Calculations on neutral C at an interstitial site (C_i) in Hf10 In3 Sb3 [P-62m, #189] (32 atoms per supercell) with PBEsol yield a density of states within about 0.4 eV of the Fermi level of 0.599 states/eV per atom. With r2SCAN, we obtain for a neutral missing As atom (V_As) (site 2 of 4) in As4 Ga6 N1 Sb1 [Cm, #8] (36 atoms per supercell) a mean outward shift of the defect site's first shell of neighbours of -0.425 Å and a largest shift of a host atom of 1.291 Å.